Calculated properties

[PBE0-D3(BJ)//ωB97X-D3(BJ)] gas-phase ion-pair formation e⁻ + FeCpCl → FeCp⁺ + Cl⁻ + e⁻ (remark: not checked against measurements): thermochemical reaction threshold ΔE(0 K) = 7.83 eV
[DD-RSH-CAM] wurtzite GaN (P63mc), As on N's site: distance between As and its nearest neighbor N in the +3 charge state = 1.94 Å, As off-site displacement, q = +3 = 0.55 Å, distance between As and its nearest neighbor Ga in the +1 charge state = 2.27 Å, As off-site displacement, q = +1 = 0.10 Å, distance between As and its nearest neighbor Ga in the 0 charge state = 2.24 Å, As off-site displacement, q = 0 = 0.06 Å
[HSE06 (partly with r2SCAN force constants) + T-matrix and Boltzmann transport] beta-Si3N4 (P63/m), Mn on Si's site, charge -2, 5 unpaired electrons, no free-carrier scattering, 1e20 defects/cm³, averaged over directions (remark: the same calculation in r2SCAN missed its lab check on dopants that give free carriers; leaves out scattering by the defect's spin or reorientation; may not be converged in the phonon mesh; this method makes the pure crystal's conductivity far too high): lattice thermal conductivity κ_L at room temperature in the mass-only approximation for defect scattering = 152 W/mK
[r2SCAN meta-GGA] amorphous InGaZnO4 of low density (5.53 g/cm³), O atom (bonded to 2 In and 2 Ga at 1.87 to 2.59 Å), defect-free, quenched sample 4 (remark: such values missed their lab check; a learned potential made the glass): C_Q(¹⁷O) = -2.38 MHz, electric field gradient asymmetry parameter = 0.85
[ωB97X-D3(BJ)] gaseous HfH(NMe2)⁻, doublet, anion of: (dimethylamido)hydridohafnium: Hirshfeld atomic charge of Hf = -0.29 e, Hirshfeld charge on the terminal H atom bonded to the central Hf = -0.28 e, dimethylamido ligand charge (Hirshfeld) = -0.42 e, Hf Hirshfeld spin population = 0.97, integrated spin density on the monoatomic H ligand of the central Hf (Hirshfeld partitioning) = 0.01, Hirshfeld spin density on the NMe2 ligand = 0.02
[PBE0-D3(BJ)//ωB97X-D3(BJ)] the gas-phase dissociative ionization e⁻ + RuF4 → RuF3⁺ + F + 2 e⁻ (remark: not checked against measurements; a ground state's spin is unsure): thermochemical reaction threshold ΔE(0 K) = 14.06 eV
[RPBE//rev-vdW-DF2] layer of N(ads) on Si-terminated hex-MoSi2(10-11), 1.07 nm² cell (remark: not checked against measurements; lies above a mixture of thinner and denser layers in rev-vdW-DF2): E_form per adsorbate (mean, 3.7 nm⁻², N2(g) reference) = -0.22 eV
[ωB97M-V/SMD//B3LYP-D4 with no outer waters] water-solvated [Cu(C3H6NO2)(H2O)] complex, distorted T-shaped, singlet, ligand bound by 1 amine N and 1 carboxyl O; ligand, in any protonation state: L-alaninate: HOMO energy level (E_HOMO) = -8.437 eV, E(LUMO) (may correspond to a diffuse state) = 0.641 eV, continuum-model energy of solvation = -153.9 kJ mol⁻¹, μ = 15.09 D
[r2SCAN+rVV10 on rev-vdW-DF2 geometries] pristine (100) facet of Cu, ordered monolayer of the phosphonic acid C12H27O3P (R-PO(OH)2 → RPO3* + H2, R = dodecyl), 3.94 molecules per nm², 1 per cell (remark: not checked against measurements): per-molecule reaction energy ΔE_r (from the uncoated surface and gaseous reactant, ΔE_r < 0 favorable) = -2.61 eV, bare-surface work function Φ_0 = 4.66 eV
[PBEsol on rescaled r2SCAN geometries] cubic Al (No. 225), brittle cleavage along a (111) sheet of Sc solutes occupying Al lattice sites, 3.63 Sc per nm² or 1 per 4 primitive cells of the plane, neutral cell, cut between atomic planes 2.30 Å apart (remark: the same calculation in r2SCAN missed its lab check): change in relaxed cleavage energy per scandium atom (energy of segregation from the crystal to the cleaved surface, negative means embrittlement) = 0.18 eV, relaxed (W_sep − W_sep,pure)/W_sep,pure = 5.2 %
[optB88-vdW//rev-vdW-DF2] MoO2(acac)2 adsorbed on Mo(110) precovered with 24.0 B per nm², 1.75 nm² cell, acac: acetylacetonate (remark: the same calculation in rev-vdW-DF2 missed its lab check on clean surfaces; a ligand has nearly left the adsorbed molecule; the search may have missed a lower arrangement of the layer): E_ad (negative = bound) = -3.16 eV
[HSE06 (relaxed in HSE06) + transition-state theory with r2SCAN prefactors] interstitial H in amorphous In-Ga-Zn oxide (In:Ga:Zn = 5:1:3), 168-atom sample no. 4 (remark: a learned potential made the glass; the activation energy is too high, to judge by measurements): Arrhenius E_a of defect diffusivity D, charge +1, 100–400 °C = 1.29 eV, common logarithm of the pre-exponential diffusion constant D₀ in cm² s⁻¹, charge state +1, 100 to 400 °C = -2.2
[transition-state theory on r2SCAN+rVV10] OH-terminated amorphous SiO2 (4.1 OH nm⁻²), reaction [C2H3O2]* + Hf(OiPr)4 → OiPr* + [C2H3O2]Hf(OiPr)3 (Hf(OiPr)4 = tetraisopropoxohafnium) at a full inhibitor layer of acetic acid (bound by AcOH + OH* → C2H3O2* + H2O; 3.4 per nm²), less one molecule per cell,, 1.45 nm² cell, gas at 10 Pa (remark: not checked against measurements; an unconfirmed saddle; one patch of a glass that a learned potential made; the slab has a lower form; with estimated vibrations): log₁₀ of the Arrhenius prefactor for the surface reaction starting from the adsorbed state, in s⁻¹, at 250 °C = 12.5, log10 of the forward rate constant from the adsorbed state (s⁻¹) at 250 °C = 3.5
[HSE06 on r2SCAN geometries] amorphous multicomponent oxide with In, Ga and Zn cations in a mole ratio of 4:2:3, In atom (bonded to 5 O; 3.51 Å from the defect) at an O vacancy (charge +2; the missing O was bonded to 1 Ga and 2 Zn; nearest metals Zn at 2.0 Å, Ga at 2.1 Å, Zn at 2.3 Å, In at 3.5 Å and Ga at 3.6 Å) (remark: such values missed their lab check, which had only other elements; a learned potential made the glass): ¹¹⁵In quadrupolar coupling constant C_Q = 164 MHz
[HISS] •N≡Ga3 center near the interface of SiO2 on GaN(1-100), 1.0 Å into the GaN from interface 1 (remark: one site in one model; the same calculation in HSE06 failed its lab check on Si and SiC): Fermi level position above the GaN VBM where the stable charge state changes between 0 and -1 = 1.90 eV
[DFT (PBEsol)] otherwise H-covered Si(110), band of the symmetric C-H stretch of CH3 bonded to Si (one mode per cell) at the reacting site after the step SiH3CH3(g) → SiH2CH3* + H* (at two bonded surface atoms (bare Si and bare Si)), 1.3 nm² cell (remark: the product may have lower forms): band position (harmonic approximation) = 2954 cm⁻¹